Computed values

zinc-blende ZnS, Cl at the S position, charge +1, atom: Zn with 3 S at 2.28 to 2.29 Å and 1 Cl at 2.57 Å, 2.6 Å from the defect / HSE06 ΔSCF on r²SCAN geometries (remark: such values missed their lab check, which had only other elements) / Zn 2p binding energy shift with respect to the pristine bulk: 0.81 eV
amorphous Ga-Zn oxide (Ga:Zn = 1:5), Zn atom (neighbours O at 1.96, 2.04, 2.10 and 2.30 Å; H at 1.68 Å; nearest metal Zn at 2.67 Å; 1.68 Å from the defect) at interstitial H (charge -1; as H on metal; nearest metals Zn at 1.7 Å, Zn at 1.8 Å, Zn at 2.8 Å, Zn at 3.3 Å and Zn at 3.4 Å) / r²SCAN ΔSCF (remark: not checked against measurements; a learned potential made the glass; usually not the lowest form at this charge; without the cell's charged background, about 0.2 eV higher per unit of positive charge) / Zn 2p core-level binding energy shift relative to the Zn average in the defect-free film: -0.31 eV
Ga-Zn-O in the amorphous phase (Ga:Zn at. ratio 1:2), Zn atom (neighbours O at 1.94, 1.98 and 2.02 Å; H at 1.60 Å; nearest metal Zn at 2.65 Å; 1.6 Å from the defect) at an O vacancy holding one H (charge -1; as H on metal; the missing O was bonded to 1 Ga and 2 Zn; nearest metals Zn at 1.3 Å, Zn at 2.0 Å, Ga at 2.7 Å, Ga at 3.2 Å and Ga at 3.4 Å) / LAK ΔSCF on r²SCAN geometries (remark: not checked against measurements; a learned potential made the glass; metals trap two of the electrons, and in HSE06 such forms are almost never as stable as charge +1; without the cell's charged background, about 0.2 eV higher per unit of positive charge) / Zn 2p core-level binding energy shift relative to the Zn average in the defect-free film: 0.08 eV
amorphous multicomponent oxide with In, Ga and Zn cations in a mole ratio of 2:1:3, Zn atom (with a share of the trapped electrons; neighbours O at 1.95, 2.02 and 2.03 Å; nearest metal Ga at 2.53 Å; 1.72 Å from the defect) at an O vacancy (charge 0; the missing O was bonded to 1 Ga and 3 Zn; nearest metals Ga at 1.6 Å, Zn at 1.7 Å, Zn at 1.9 Å, Zn at 2.4 Å and Zn at 3.4 Å) / r²SCAN ΔSCF (remark: not checked against measurements; a learned potential made the glass) / Zn 2p core-level binding energy shift relative to the Zn average in the defect-free film: -0.13 eV
amorphous SiO2 on amorphous InGaZnO4 (model 2), Zn atom (bonded to 3 O at 1.90 to 2.11 Å and 1 N at 1.96 Å; bonded to the added N; 1.3 Å into the amorphous InGaZnO4 from the interface) at an O vacancy with added N (charge +1; 2.2 Å into the amorphous InGaZnO4 from the interface) in a stack / PBEsol ΔSCF on HSE06 geometries (remark: atoms' shifts narrowly missed their lab check; one small model of the interface; includes a wider rearrangement of the stack; atoms move off their sites) / E_B − ⟨E_B⟩ for Zn 2p (average taken inside the amorphous InGaZnO₄ without the defect): 0.49 eV / Zn 2p initial-state shift with respect to the average binding energy in the interior of the amorphous InGaZnO₄ without the defect: 0.52 eV / Zn 2p final-state shift, referenced to the mean peak position in the interior of the pristine amorphous InGaZnO₄: -0.03 eV
Ga-Zn-O in the amorphous phase (Ga:Zn at. ratio 1:1), Zn atom (neighbours O at 1.92, 1.95, 2.02 and 2.11 Å; nearest metal Ga at 2.83 Å; 3.29 Å from the defect) at an O vacancy (charge +2; the missing O was bonded to 3 Ga; nearest metals Ga at 1.8 Å, Ga at 1.8 Å, Ga at 2.3 Å, Zn at 3.3 Å and Zn at 3.4 Å) / r²SCAN ΔSCF (remark: not checked against measurements; a learned potential made the glass; includes a lasting rearrangement of the glass; without the cell's charged background, about 0.2 eV higher per unit of positive charge) / Zn 2p core-level binding energy shift relative to the Zn average in the defect-free film: 0.49 eV
amorphous multicomponent oxide with In, Ga and Zn cations in a mole ratio of 1:1:2, Zn atom (neighbours O at 1.95, 2.00 and 2.00 Å; H at 1.68 Å; nearest metal In at 3.03 Å; 1.68 Å from the defect) at an O vacancy holding two H (charge 0; as two H on metals; the missing O was bonded to 2 In and 2 Zn; nearest metals Zn at 1.8 Å, In at 2.2 Å, In at 2.4 Å, Zn at 2.6 Å and Ga at 3.3 Å) / r²SCAN ΔSCF (remark: not checked against measurements; a learned potential made the glass) / Zn 2p core-level binding energy shift relative to the Zn average in the defect-free film: 0.27 eV
In-Zn-O in the amorphous phase (In:Zn at. ratio 1:2), Zn atom (neighbours O at 1.89, 1.92, 1.99 and 2.03 Å; nearest metal Zn at 2.68 Å; 2.38 Å from the defect) at interstitial H (charge +1; as a hydroxyl; nearest metals Zn at 2.4 Å, Zn at 2.4 Å, Zn at 2.5 Å, Zn at 2.6 Å and In at 2.6 Å) / r²SCAN ΔSCF (remark: not checked against measurements; a learned potential made the glass; without the cell's charged background, about 0.2 eV higher per unit of positive charge) / Zn 2p core-level binding energy shift relative to the Zn average in the defect-free film: 0.45 eV
amorphous InGaZnO₄ quenched at 3 K/ps, Zn atom (neighbours O at 2.00, 2.00, 2.19 and 2.28 Å; H at 1.59 Å; nearest metal Zn at 2.96 Å; 1.59 Å from the defect) at interstitial H (charge -1; as H on metal; nearest metals Zn at 1.6 Å, Ga at 1.7 Å, Zn at 3.0 Å, Ga at 3.2 Å and In at 3.3 Å) / r²SCAN ΔSCF (remark: not checked against measurements; a learned potential made the glass; usually not the lowest form at this charge; without the cell's charged background, about 0.2 eV higher per unit of positive charge) / Zn 2p core-level binding energy shift relative to the Zn average in the defect-free film: 0.35 eV
amorphous multicomponent oxide with In, Ga and Zn cations in a mole ratio of 1:3:6, Zn atom (with a share of the trapped electrons; neighbours O at 1.92, 1.92 and 2.33 Å; nearest metal Zn at 2.45 Å; 4.58 Å from the defect) at interstitial H (charge -1; as a hydroxyl; nearest metals Zn at 2.4 Å, Ga at 2.4 Å, Zn at 2.5 Å, Zn at 2.6 Å and Ga at 2.6 Å) / r²SCAN ΔSCF (remark: not checked against measurements; a learned potential made the glass; metals trap two of the electrons, and in HSE06 such forms are almost never as stable as charge +1; includes a lasting rearrangement of the glass; without the cell's charged background, about 0.2 eV higher per unit of positive charge) / Zn 2p core-level binding energy shift relative to the Zn average in the defect-free film: -0.05 eV
amorphous multicomponent oxide with In, Ga and Zn cations in a mole ratio of 5:1:6, Zn atom (neighbours O at 1.89, 1.94, 2.02 and 2.08 Å; nearest metal In at 2.90 Å), sample 6, generated by quenching, no defect introduced / r²SCAN ΔSCF (remark: not checked against measurements; a learned potential made the glass) / Zn 2p core-level binding energy shift relative to the Zn average in the defect-free film: 0.15 eV
amorphous multicomponent oxide with In, Ga and Zn cations in a mole ratio of 3:2:1, Zn atom (neighbours O at 1.92, 1.93, 2.02 and 2.03 Å; nearest metal Zn at 2.74 Å; 2.27 Å from the defect) at interstitial H (charge +1; as a hydroxyl; nearest metals Zn at 2.3 Å, In at 2.4 Å, In at 2.6 Å, In at 2.7 Å and In at 3.5 Å) / HSE06 ΔSCF on r²SCAN geometries (remark: not checked against measurements; a learned potential made the glass; without the cell's charged background, about 0.2 eV higher per unit of positive charge) / Zn 2p core-level binding energy shift relative to the Zn average in the defect-free film: 0.18 eV
amorphous multicomponent oxide with In, Ga and Zn cations in a mole ratio of 1:3:2, Zn atom (with a share of the trapped electrons; neighbours O at 1.99, 2.00 and 2.11 Å; nearest metal Ga at 2.37 Å; 1.74 Å from the defect) at an O vacancy holding one H (charge -1; as H on metal; the missing O was bonded to 2 Ga and 1 Zn; nearest metals Ga at 1.6 Å, Zn at 1.7 Å, Ga at 1.9 Å, Ga at 2.9 Å and Zn at 3.4 Å) / HSE06 ΔSCF on r²SCAN geometries (remark: not checked against measurements; a learned potential made the glass; it may ionize in a larger cell; metals trap two of the electrons, and in HSE06 such forms are almost never as stable as charge +1; without the cell's charged background, about 0.2 eV higher per unit of positive charge) / Zn 2p core-level binding energy shift relative to the Zn average in the defect-free film: -0.52 eV
In-Zn-O in the amorphous phase (In:Zn at. ratio 1:3), Zn atom (with a share of the trapped electrons; neighbours O at 1.98, 2.01 and 2.08 Å; nearest metal In at 2.68 Å; 1.86 Å from the defect) at an O vacancy holding one H (charge -1; as H on metal; the missing O was bonded to 1 In and 3 Zn; nearest metals Zn at 1.9 Å, Zn at 2.0 Å, Zn at 2.1 Å, In at 2.2 Å and Zn at 3.1 Å) / r²SCAN ΔSCF (remark: not checked against measurements; a learned potential made the glass; it may ionize in a larger cell; metals trap two of the electrons, and in HSE06 such forms are almost never as stable as charge +1; without the cell's charged background, about 0.2 eV higher per unit of positive charge) / Zn 2p core-level binding energy shift relative to the Zn average in the defect-free film: -0.20 eV
In-Zn-O in the amorphous phase (In:Zn at. ratio 1:5), Zn atom (neighbours O at 1.93, 1.94, 1.97 and 2.09 Å; nearest metal Zn at 2.97 Å; 2.36 Å from the defect) at interstitial H (charge +1; as a hydroxyl; nearest metals Zn at 2.4 Å, Zn at 2.6 Å, Zn at 2.6 Å, Zn at 2.8 Å and Zn at 2.9 Å) / r²SCAN ΔSCF (remark: not checked against measurements; a learned potential made the glass; includes a lasting rearrangement of the glass; without the cell's charged background, about 0.2 eV higher per unit of positive charge) / Zn 2p core-level binding energy shift relative to the Zn average in the defect-free film: 0.05 eV
In-Zn-O in the amorphous phase (In:Zn at. ratio 2:1), Zn atom (with a share of the trapped electrons; neighbours O at 1.96, 1.98 and 2.07 Å; nearest metal In at 2.62 Å; 3.88 Å from the defect) at interstitial H (charge -1; as a hydroxyl; nearest metals Zn at 2.5 Å, In at 2.6 Å, In at 2.6 Å, Zn at 2.7 Å and In at 2.9 Å) / r²SCAN ΔSCF (remark: not checked against measurements; a learned potential made the glass; it may ionize in a larger cell; metals trap two of the electrons, and in HSE06 such forms are almost never as stable as charge +1; includes a lasting rearrangement of the glass; without the cell's charged background, about 0.2 eV higher per unit of positive charge) / Zn 2p core-level binding energy shift relative to the Zn average in the defect-free film: -0.16 eV
amorphous In-Ga-Zn oxide (In:Ga:Zn = 5:1:3), Zn atom (neighbours O at 1.87, 1.94, 2.05 and 2.14 Å; nearest metal Zn at 2.78 Å; 2.74 Å from the defect) at an O vacancy (charge +2; the missing O was bonded to 2 In and 2 Zn; nearest metals In at 2.3 Å, In at 2.5 Å, Zn at 2.5 Å, Zn at 2.7 Å and Zn at 2.8 Å) / HSE06 ΔSCF on r²SCAN geometries (remark: not checked against measurements; a learned potential made the glass; includes a lasting rearrangement of the glass; without the cell's charged background, about 0.2 eV higher per unit of positive charge) / Zn 2p core-level binding energy shift relative to the Zn average in the defect-free film: 0.51 eV